Formula & Symmetry & System & Theory & Remark & Result \\
\hline
In3Ga2P2As3 & Cm & Se substituting for P (next to 2 Ga and 2 In), 1 in 6 & GGA-PBEsol & - & substitution energy E_sub 0.2 eV \\
Pd₈Si₂S & No. 12 & (110) slab, 3.8 Å thick film & HSE & - & work function φ 4.6 eV \\
BaCa3Sr4Cd8 & R3m & - & HSE & doubtful & electronic density of states near the Fermi level (within about 0.4 eV) 0.678 states/eV per atom \\
K₂NaCuF₆ elpasolite & - & - & PBEsol+U & not the ground state & largest local magnetic moment (spin contribution) 1.160 μ_B \\
Cu₅Al₂Si & No. 139 & - & r²SCAN & - & mean atomic volume 12 A^3/atom \\
stannite-type copper cobalt germanium sulfide & - & - & HSE & not the ground state & computed width of the largest electronic gap close to E_F 1.354 eV; computed HOMO-LUMO gap 1.354 eV; largest local magnetic moment (spin contribution) 2.520 μ_B \\
LaGa₃Al & No. 107 & (100) slab, 6.7 Å thick film & r²SCAN & doubtful & electronic density of states near the Fermi level (within about 0.2 eV) 0.408 states/eV per atom \\
double perovskite strontium aluminum niobate & - & cobalt incorporated on the niobium sublattice, 1 out of 4 & TM & - & net magnetic moment of the simulation cell (spin only) 1.998 μ_B; largest local magnetic moment (spin contribution) 1.128 μ_B \\
Fe3As & Pm-3m & - & GGA-PBEsol & - & min. optical phonon freq. at Γ (imag. as negative) 141.6 cm^-1 \\
Cs₃RbCa₂H₈ & No. 38 & - & WC & - & computed bandgap 2.8 eV \\
Hf3Ti2S10 & C2/m & sheet, 2 layers & PET-MAD-S 1.6+D3(BJ) (machine-learned potential) & - & energy of cleavage 0.4 J m-2 \\
SnSSe & No. 216 & (110) slab, 9.4 Å thick film & HSE & - & average nearest-neighbour interatomic distance 2.489 Å; slab thickness between the outermost nuclei 7.795 Å; minimum interatomic distance 2.360 Å \\